First-principles data

Crystal; System; Theory; Remark; D_0 [eV]
the gas-phase dissociation Ir(MeCp)(cod) → Ir(cod) + MeCp; cod: 1,5-cyclooctadiene; r²SCAN-D4//ωB97X-D3(BJ); not checked against measurements; 4.74